DFT results

1. hydroxylated wurtzite ZnO(0001) surface with 5.6 OH per nm² in bridge sites, O atom (in HO2; bonded to H and O, and to Zn of the surface; accepting an H bond from O, donating an H bond to O) of reacted H2O2 (split into HO2 (on Zn) and H (on O)), areal coverage of 0.92 per square nanometer: r2SCAN ΔSCF on r2SCAN+rVV10 geometries (remark: the slab has an unscreened polarization field; other products may be lower) final-state component of the O 1s CLS (referenced to the substrate line) 0.99 eV